Calculated properties

Within r²SCAN+rVV10, perovskite CaTiO3 with 2 Y for Ca and 2 Al for Ti in 8 formula units (one quasi-random cell, stress-free) (remark: not checked against measurements; the perovskite cell's tilts and polarity may come from its cation order) is found to have an energy relative to 0.75 perovskite CaTiO3 + 0.25 perovskite YAlO3 of 45.0 meV per formula unit.